compound & symmetry & system & functional & remark & result \\
\hline
ScNb3C4 & Cmmm & - & r2SCAN & - & bulk modulus 276 GPa \\
MgNi4O8 & R-3m & neutral Ni vacancy, Ni-rich & r²SCAN+U & - & formation energy 5.5 eV \\
rhombohedral AlZnAsS & R3m, #160 & - & HSE06+D3 & - & magnetic moment 0.0 μB per atom \\
hexagonal Mo15Rb3Se17 (10-10) surface & P6_3/m, #176 & - & RPBE & - & adsorption energy of CO by RPBE -1.04 eV \\
triclinic ZrHf14AgO32 & P1, #1 & - & r2SCAN & - & theoretical band gap 0.6 eV \\
tetragonal Al4CdSb4S & I-4, #82 & - & HSE06 & - & formation energy -0.3 eV per atom \\
orthorhombic dicobalt nitride & Pnnm, #58 & ion: Co, by: vacancy, directions: 1 & a learned potential (on structures that it relaxed and DFT didn't) & - & migration barrier for Co by vacancies along the easiest path, by a learned potential 1.13 eV \\
monazite-type strontium chromate (021) surface & - & no spin & r2SCAN & - & surface energy 0.4 J/m² \\
orthorhombic AlScY & Cmcm, #63 & - & r²SCAN+rVV10 & - & magnetic moment 0.0 μB per atom \\
orthorhombic BiCa2Na3O6 (010) surface & Fddd, #70 & - & r2SCAN & - & ionization energy 4.5 eV \\
orthorhombic Zn5Pd5La2 & Pmmm, #47 & neutral V_Zn center, Zn-rich & r2SCAN & - & formation energy 1.2 eV \\
orthorhombic V3KO7 & Pmmn, #59 & - & r2SCAN & the magnetic order is undecided & largest atomic moment 0.62 μB; magnetisation 0.15 T; lead of parallel spins over the best other order -1 meV per magnetic atom \\
triclinic In8MgBi8Sr7Ba8O48 (2-10) surface & P1, #1 & - & r2SCAN & may be polar & surface energy 1.1 J/m² \\
layered perovskite Ta2SrK2O7 & - & - & r²SCAN+rVV10 & - & share of the equilibrium shape on {001} 61.9 % \\
chalcopyrite CuInSe2 & I-42d & (110) surface & RPBE & relaxed again to a volume 9% larger than its try's & adsorption energy of H by RPBE 0.60 eV; adsorption energy of OH by RPBE 0.62 eV; adsorption energy of H less that of OH by RPBE -0.02 eV \\
rhombohedral ordered CdTe0.5S0.5 & R3m, #160 & - & r²SCAN+rVV10 & - & formation energy -0.6 eV per atom \\
RhPdB & Pmmn & - & r²SCAN+rVV10 & - & volume 12 Å³ per atom \\
orthorhombic PtLaSr (010) surface & Pnma, #62 & - & r²SCAN+rVV10 & - & work function 2.7 eV \\
orthorhombic Sc4TeS2 & Cmcm, #63 & - & r2SCAN & - & bulk modulus 89 GPa \\
hexagonal Ba3RhC3N3 (0001) surface & P6_3/m, #176 & - & r2SCAN & - & surface energy 0.6 J/m² \\
hexagonal Be3BaO4 & P-62c, #190 & - & r2SCAN & - & magnetic moment 0.0 μB per atom \\
triclinic FeB2O4 & P-1, #2 & - & r²SCAN+U & - & magnetic moment 0.0 μB per atom \\
monoclinic Sn2Zn2Sb3As & C2, #5 & - & HSE06 with spin-orbit coupling & - & excess of the least direct gap over the band gap by HSE06 with spin-orbit coupling 0.00 eV; narrowing of HSE06's band gap by spin-orbit coupling 0.19 eV \\
trigonal Ca2BaO3 & P-3m1, #164 & - & r²SCAN0 & - & volume 16 Å³ per atom \\
orthorhombic CoNa2GeO4 & Pmn2_1, #31 & neutral V_O center & r²SCAN+U & - & change of the net moment by a vacancy 0.00 μB \\
orthorhombic Co2Gd3Ge7 & Cmmm, #65 & - & r2SCAN & - & bulk modulus 102 GPa \\
tetragonal AlU8Sb8Te7 & I4mm, #107 & - & r²SCAN+rVV10 & the magnetic order is undecided & largest atomic moment 2.72 μB; magnetisation 0.40 T; size of the spin polarisation at Fermi level 68 % \\
orthorhombic Bi5Sr3 (001) surface & Fdd2, #43 & - & r2SCAN & - & surface energy 0.3 J/m² \\
rhombohedral BiLuS3 & R3c, #161 & - & r2SCAN & - & volume 26 Å³ per atom \\
monoclinic Zn5Ag5Mg2 & C2/m, #12 & neutral V_Zn center & r²SCAN+rVV10 & - & change of the net moment by a vacancy 0.00 μB \\
L10 PtNi (101) surface & P4/mmm, #123 & - & r2SCAN & - & adsorption energy of H by r2SCAN -0.43 eV; adsorption energy of OOH by r2SCAN 3.215 eV; adsorption energy of H less that of OOH by r2SCAN -3.65 eV \\
trigonal Ga4Zr8CN3 (10-10) surface & P-3m1, #164 & - & r2SCAN & - & work function 3.6 eV \\